Simulation summary

1. thulium sesquisulfide (Tm₂S₃) in P2₁/m: DFT-r2SCAN incompressibility 81 GPa